First-principles data

We ran r²SCAN on HSE06 geometries on a substitutional silver impurity at the aluminum site in alpha-aluminum oxide in R-3c, rhombohedral (charge +1, spin 1/2, about C1 symmetry, nucleus: O with 3 Al at 1.86 to 1.99 Å and 1 Ag at 1.96 Å, 1.96 Å from the atom with the most spin) and found that its quadrupole coupling eQVzz/h of ¹⁷O is -7.41 MHz and its net spin on the atom (in its Voronoi cell) is 0.023 electrons.
When a substitutional silver impurity at the aluminum site in aluminum nitride (μ_tot(q = +1) = 3 μB, μ_tot(q = 0) = 2 μB) is calculated with DFT (r2SCAN) (remark: such values missed their lab check), the relaxation energy (charge +1, from the geometry of charge 0) is 0.44 eV, the Huang Rhys factor (charge +1, from the geometry of charge 0) is 7.8, the effective phonon energy (charge +1, along the +1/0 configuration coordinate) is 39 meV, the relaxation energy (charge 0, from the geometry of charge +1) is 0.45 eV, the Huang Rhys factor (charge 0, from the geometry of charge +1) is 7.9 and the effective phonon energy (charge 0, along the +1/0 configuration coordinate) is 42 meV.